Compound  Space group  System  Functional  Remark  Result  measured
silver gold oxide (AgAuO$_2$)  P2/m, No. 10  superlattice with 1/1 periodicity  HSE06+D3(BJ)  -  median energy of the optical transitions 2.544 eV  -
Ti2Mn  I4/mmm  -  r²SCAN  -  density 5.740 g/cm³; mean distance to the nearest neighbour 2.554 Å; lattice constant a 3.018 Å; lattice constant c 9.572 Å; mean distance from Mn to its 8 nearest neighbours 2.554 Å  -
GaAlAgS$_3$Br  Pm, No. 6  superlattice with 2/2 periodicity  PET-OMAD-S (machine-learned potential)  -  shear modulus (Hill average) 16.17 GPa; Young's modulus (Hill average) 41.90 GPa; Poisson's ratio (Hill average) 0.295; longitudinal speed of sound in a polycrystal 3.777 km/s; transverse speed of sound in a polycrystal 2.036 km/s; elastic Debye temperature 237.4 K  -
ZrTa3Sn2  Fmm2  -  LAK  -  density of states within about 0.4 eV of the Fermi level 0.598 states/eV per atom  -
Ti-Fe-Rh compound Ti$_2$FeRh  Fm-3m, No. 225  -  r²SCAN  doubtful: it includes the strain energy of another functional's geometry  energy of formation -0.51 eV/atom  -
niobium cobalt silicide (NbCoSi)  F-43m, No. 216  -  PBEsol+DMFT  -  largest lasting moment of a d shell in the paramagnet 0.054 μB; largest instantaneous moment of a d shell 1.714 μB  -
ZrTiMn4  F-43m  -  GGA-PBEsol  -  energy of formation -0.26 eV/atom  -
2H-SiC  P63mc  -  r²SCAN  -  shear modulus (Hill average) 202.4 GPa; Young's modulus (Hill average) 468.5 GPa; elastic constant C11 535.6 GPa; elastic constant C12 106.0 GPa; elastic constant C13 47.43 GPa; elastic constant C33 577.3 GPa  SiC (alpha, P63mc): shear modulus = 192 GPa (293 K); SiC (phase not stated): Young's modulus = 480 GPa